Calculated properties

K2NaSbO4 in P2/c was studied in DFT-HSE06, where its calculated bandgap equals 4.0 eV.
NaAgF2(10-14) in R-3m was studied in DFT-r2SCAN, where its surface energy σ equals 0.3 J/m2.
The (110) surface of Ni7Al in Fm-3m was studied in DFT-r2SCAN, where its WF equals 4.5 eV.
Within r2SCAN+rVV10, BaLuYSn2Se in Pmmn is found to have an enthalpy of formation of -1.3 eV atom⁻¹.